Calculated properties

bare TiSi2 (001) substrate (C54 phase), C atom (in C4F3; bonded to 2 C, and to Si and Ti of the surface) of reacted hexafluorobutadiene (split into C4F3 (on Si and Ti) and 3 × F (on Ti)), 0.64 nm⁻² coverage
functional: r2SCAN ΔSCF on r2SCAN+rVV10 geometries
remark: its lab check passed, but had no case like this; the thin slab distorts; the surface is metastable, as it has a lower form; other products may be lower
core-level C 1s binding energy (from the Fermi level, calibrated to one measured line): 283.59 eV